Formula	Functional	Remark	Reaction energy relative to isolated adsorbed species, without coadsorbate interactions [eV]
loss of the cyclo-CCHCHCHCH ligand from Mo(cyclo-CCHCHCHCH)(CO)₂(NO)* to the Mo(321) surface, leaving Mo(CO)₂(NO)*	r²SCAN+rVV10//rev-vdW-DF2	this method puts whole depositions too far uphill	-0.59
the reaction AlH2Cl* → AlHCl* + H* on Ru(0001)	rev-vdW-DF2	this method puts whole depositions too far uphill	-0.06